When In4TeSeS2 [P3m1] (P3m1 order with 0% unlike pairs) is calculated with PET-OMAD-S (machine-learned potential) (remark: doubtful: it includes the strain energy of another functional's geometry), the energy measured from that of the P3m1 ordering with an unlike-pair fraction of 25% is -1.029 meV per atom.
When orthorhombic tantalum sulfide Ta2S5 [#65] (P = 1.5 GPa) is calculated with AM05, the density of states N(E) averaged over approximately E_F ± 0.2 eV is 0.538 states/eV per atom.